DFT results

r2SCAN meta-GGA run on Ba8In3Ga2 in Cmmm finished: Ga 4s orbital occupancy per atom = 1.7, centroid of the occupied Ga 4s PDOS (EF = 0) = -5.31 eV, Ga 4p orbital occupancy per atom = 3.3, centroid of the occupied Ga 4p PDOS (EF = 0) = -0.64 eV
r2SCAN meta-GGA run on Au6Zn2Al in C2/m finished: unscreened Drude plasma energy = 6.76 eV, smallest eigenvalue of the unscreened plasma frequency tensor = 6.22 eV, plasmonic FOM (−Re ε/Im ε) at 633 nm = 0.89, solar absorptivity of the opaque material = 25 %, visible light transmittance of a 10 nm film = 26 %, width of the photon-energy range with hyperbolic dispersion = 0.00 eV
r2SCAN meta-GGA run on Sc2Rh5InB2 in P4/mbm finished: bulk elastic modulus = 200 GPa
r2SCAN+rVV10 run on La5Ge2P2 in Cmce finished: colour parameter L* = 68, redness (a*) = 2, colour coordinate b* = -2, CIELAB chroma = 3